β-Si3N4(0001) with 6.0 NH2 and 6.0 NH per nm², reaction N-H* + Al2Me6 → N-Al2Me5* + CH4 (first ligand exchange), 1.50 nm² cell by HSE06-D3(BJ)//r2SCAN+rVV10 with a ωB97M-V cluster correction (remark: r2SCAN+rVV10 missed its lab check on barriers; a lower path may exist) => forward barrier from the adsorbed state 1.56 eV, transition-state energy relative to the separated reactants 0.29 eV, activation barrier for the reverse reaction, starting from the adsorbed products 1.37 eV
HfO2:Ho (Pca2₁, 6.25% cation-site substitution, 1.56% of O sites vacant for charge balance), fully relaxed (zero stress), one Hf30Ho2O63 SQS realization, single ferroelectric domain, Voigt axes 1 ∥ long lattice vector and 3 ∥ P counted from fluorite by r2SCAN+rVV10 (remark: not checked against measurements) => second-order elastic constant C11 389 GPa, second-order elastic constant C22 397 GPa, second-order elastic constant C33 392 GPa, second-order elastic constant C23 130 GPa, second-order elastic constant C13 119 GPa, second-order elastic constant C12 154 GPa
amorphous indium-zinc oxide (1:2 In:Zn), In atom (bonded to 5 O; 2.78 Å from the defect) at interstitial H (charge -1; as a hydroxyl; nearest metals Zn at 2.2 Å, Zn at 2.5 Å, Zn at 2.6 Å, In at 2.8 Å and In at 2.9 Å) by HSE06 on r2SCAN geometries (remark: such values missed their lab check, which had only other elements; a learned potential made the glass; it may ionize in a larger cell; metals trap two of the electrons, and in HSE06 such forms are almost never as stable as charge +1) => C_Q (e²qQ/h) of ¹¹⁵In 258 MHz
amorphous indium-zinc oxide (1:5 In:Zn), O atom (bonded to 1 In and 3 Zn; 3.58 Å from the defect) at interstitial H (charge +1; as a hydroxyl; nearest metals Zn at 2.2 Å, Zn at 2.3 Å, Zn at 2.4 Å, Zn at 2.5 Å and Zn at 2.6 Å) by LAK on r2SCAN geometries (remark: such values missed their lab check; a learned potential made the glass) => nuclear quadrupole coupling constant C_Q of ¹⁷O -2.80 MHz
(001) facet of CuCl2, reaction Cu* + Cl* + H2O(g) → Cu(OH)* + HCl(g) at a top Cu atom (originally bonded to 4 Cl), in-plane supercell area: 1.67 nm2 by HSE06-D3(BJ)//r2SCAN+rVV10 (remark: not checked against measurements; a lower magnetic state may exist) => ΔE of ligand uptake 0.56 eV
bare W(110) surface, C atom (in C8H21N2Si; bonded to 2 H, N and C; C-N 1.46 Å, C-C 1.52 Å; one of 2 alike) of reacted SiH2(NEt2)2 (split into C8H21N2Si (on W) and H (on W)), coverage = 0.67/nm2 by r2SCAN ΔSCF on r2SCAN+rVV10 geometries (remark: not checked against measurements; other products may be lower; the hole is probably overscreened in this small cell; a charge-transfer final state, so the main line may lie higher) => core-level C 1s binding-energy shift (relative to C bonded to 2 H, N and C in gaseous SiH2(NEt2)2, after adding the adsorbate-free surface's work function) -0.26 eV, final-state (screening) part of the C 1s shift (relative to C bonded to 2 H, N and C in gaseous SiH2(NEt2)2, after adding the adsorbate-free surface's work function) -1.54 eV
interstitial Mo in amorphous Ge2As3Se5, q = +1, midgap Fermi level, mean over the most stable site in each supercell by r2SCAN (remark: not checked against measurements; a learned potential made the glass; the guest binds to a flaw of the glass in some cells) => incorporation energy with respect to bulk Mo 0.70 eV, solution energy relative to an isolated Mo atom -4.91 eV
Ga7AlAs8 [F-43m, cubic], B_i, ordered alloy by DD-RSH-CAM (remark: the guest may have taken a host atom's site) => nearest-neighbour B–As distance, charge state +3 2.10 angstrom